Simulation summary

Within r²SCAN, NbAg4 in #87 (remark: without LO-TO splitting) is found to have a highest Γ-point phonon frequency of 180 cm^-1.
LiSeAsS in Pm was studied in GGA-PBEsol (remark: without LO-TO splitting), where its highest Γ-point phonon frequency equals 394 cm^-1.
Within GGA-PBEsol, K3TaSeTe3 in #160 (+0.8% strain applied along the [1-100] axis) (remark: without LO-TO splitting) is found to have a highest Γ-point phonon frequency of 278 cm^-1.
Within GGA-PBEsol, MgCdTe2 in #115 (remark: without LO-TO splitting) is found to have a highest Γ-point phonon frequency of 255 cm^-1.
Within GGA-PBEsol, ZnHfN2 in #122 (remark: without LO-TO splitting) is found to have a highest Γ-point phonon frequency of 743 cm^-1.
Sc2YAlO6 in R-3 was studied in PET-OMAD-S (machine-learned potential) (remark: without LO-TO splitting), where its highest Γ-point phonon frequency equals 646 cm^-1.
Ta4CN3 in Pm was studied in GGA-PBEsol (remark: without LO-TO splitting), where its highest Γ-point phonon frequency equals 777 cm^-1.
Within GGA-PBEsol, Mg3Cd3S4Te2 in P3m1 (on the lattice of Mg3Zn3S4Te2) (remark: without LO-TO splitting) is found to have a highest Γ-point phonon frequency of 445 cm^-1.
MgNb2Si2 in #127 was studied in HSE (remark: without LO-TO splitting), where its highest Γ-point phonon frequency equals 457 cm^-1.
Al5P3Bi2 in R3m (on the lattice of Al5P3Sb2) was studied in r²SCAN (remark: without LO-TO splitting), where its highest Γ-point phonon frequency equals 447 cm^-1.
Within r²SCAN, BeZn3Se2Te2 in #25 (remark: without LO-TO splitting) is found to have a highest Γ-point phonon frequency of 476 cm^-1.
Within GGA-PBEsol, MnPb2 in I4/mcm (remark: without LO-TO splitting) is found to have a highest Γ-point phonon frequency of 158 cm^-1.
Within HSE, Ca2Ti2SnSiO10 in #5 (+2.25% biaxial strain parallel to (010)) (remark: without LO-TO splitting) is found to have a highest Γ-point phonon frequency of 929 cm^-1.
Hg3MgS4 in #215 was studied in r²SCAN (remark: without LO-TO splitting), where its highest Γ-point phonon frequency equals 329 cm^-1.
Within GGA-PBEsol, BeMg3SeTeS2 in #8 (remark: without LO-TO splitting) is found to have a highest Γ-point phonon frequency of 497 cm^-1.
MgCaScIn in #216 was studied in HSE (remark: without LO-TO splitting), where its highest Γ-point phonon frequency equals 229 cm^-1.
Within GGA-PBEsol, RbAsCl3F in #1 (remark: without LO-TO splitting) is found to have a highest Γ-point phonon frequency of 601 cm^-1.
Cu3Co in #47 was studied in SevenNet-0 (machine-learned potential) (remark: without LO-TO splitting), where its highest Γ-point phonon frequency equals 234 cm^-1.
CuTlO2 in R-3m was studied in r²SCAN (remark: without LO-TO splitting), where its highest Γ-point phonon frequency equals 610 cm^-1.
Ag2ZnGeTe4 in #82 was studied in r²SCAN (remark: without LO-TO splitting), where its highest Γ-point phonon frequency equals 214 cm^-1.
MoPt2-type VPt2 (-2.25% biaxial strain parallel to (010)) was studied in PET-OMAD-S (machine-learned potential) (remark: without LO-TO splitting), where its highest Γ-point phonon frequency equals 241 cm^-1.
Within PET-OMAD-S (machine-learned potential), Sc4AlGa3 in #8 (remark: without LO-TO splitting) is found to have a highest Γ-point phonon frequency of 327 cm^-1.
Within r²SCAN, SrAlF6 in #225 (remark: without LO-TO splitting) is found to have a highest Γ-point phonon frequency of 593 cm^-1.
beryllium sulfide (BeS) in #164 (-1% biaxial strain parallel to (0001)) was studied in SevenNet-0+D3(BJ) (machine-learned potential) (remark: without LO-TO splitting), where its highest Γ-point phonon frequency equals 567 cm^-1.